PBE+D3(BJ) predicts that rhombohedral MgI2 (space group R-3m) (+3% (0001) biaxial strain) has an ε_⊥ (normal to the (0001) plane) of -1.719 %.
DFT-r2SCAN predicts that FeB-type TiSi (+2.4% (001) biaxial strain) has a calculated band gap E_g of 0.00 eV. In experiments on unstrained TiSi (Pnma), the band gap is 0 eV (metallic, no gap).
DFT-PBEsol predicts that orthorhombic Ga3AlP4 (space group Amm2) (at p = 3 GPa) (remark: doubtful) has an effective mass of electrons of 0.41 m0.
DFT-PBE gives monoclinic HfZrTi2Si8 (space group Cm) (at p = 6 GPa) a volume of 14.8 Å^3/atom.
DFT-PBE gives Al2PN (space group P-4m2) a mass per unit volume of 2.725 g/cm3, a mean distance to the closest neighbouring atom of 2.075 Å, a unit-cell edge length a of 3.502 Å, a cell parameter along the c axis of 4.915 Å and an average distance from the Al site to its 4 nearest neighbors of 2.150 Å.
HSE06@PBE predicts that Ge3Si3N8 (space group Imm2) (-1.5% biaxial strain in the (001) plane) has a calculated band gap E_g of 3.49 eV.
GFN1-xTB (tight binding) gives Pd (space group Fm-3m) a polycrystalline shear modulus in the Voigt-Reuss-Hill approximation of 12.92 GPa, a Hill Young's modulus E_H of 37.67 GPa, a C11 of 154.9 GPa, a C12 of 147.0 GPa and a C44 of 26.92 GPa. As measured, it has a shear modulus of 46.15 GPa (cubic, 298 K), a Young's modulus of 117 GPa (cold worked), a C11 of 224 GPa (fcc), a C12 of 173 GPa (fcc) and a C44 of 71.73 GPa (cubic, single crystal, 300 K).
DFT-PBEsol gives monoclinic PbGe3 (space group Cm) a compression modulus of 48 GPa.
PBE+U predicts that orthorhombic Li8Eu7Sn10 (space group Cmmm) has a unit-cell edge length a of 7.607 Å, a b lattice parameter of 36.75 Å and a cell parameter along the c axis of 4.850 Å.
Tersoff (force field) gives monoclinic Ge3Si5 (space group Pm) (-0.8% axial strain in the [100] direction) a volume of 20.9 Å^3/atom.
PET-OMAD-S (machine-learned potential) predicts that rhombohedral Ga4PAsSb2 (space group R3m) has a lowest q = 0 optical phonon frequency ν_opt (minus sign if imaginary) of 36.64 1/cm.
GW (G0W0@PBE) gives wurtzite AlN a calculated band gap E_g of 5.78 eV. In experiments on it, the band gap is 5.9 eV (hexagonal, 293 K).
optB88-vdW gives orthorhombic Ca3La3Sn2 (space group Pmmm) (-3% (001) biaxial strain) a DOS within ~0.2 eV of E_F of 0.959 states/eV per atom, an E(ε) − E(0) of 14.75 meV/atom and an average in-plane stress (tensile positive) of -2.493 GPa.
DFT-PBE predicts that rhombohedral Ni4TiSi3 (space group R3) has a heat of formation of -0.46 eV/atom.
GFN1-xTB (tight binding) gives wurtzite SiGe (+2.4% strain along the [11-20] axis, no transverse cell relaxation) an E(ε) − E(0) of 5.233 meV/atom and a uniaxial normal stress (compression negative) of 2.949 GPa.
DFT-r2SCAN gives hexagonal NaCuGa2O4 (space group P-6m2) (remark: doubtful) a DOS within ~0.2 eV of E_F of 0.088 states/eV per atom.